We ran HSE06 on the Fe$_{\mathrm{i}}$-In$_{\mathrm{Si}}$ complex in Si (charge +1, spin 2, about Cs symmetry, nucleus: Si with 4 Si at 2.34 to 2.35 Å, 4.83 Å from the atom with the most spin) and found that its spin density integrated over the atom's Voronoi cell is 0.022 electrons, its s-orbital spin population in the atom's PAW sphere is 0.002 electrons, its net p-electron spin within the atom's projector augmented-wave sphere is 0.010 electrons and its N$_{d}$↑ − N$_{d}$↓ in the atom's PAW sphere is 0.001 electrons.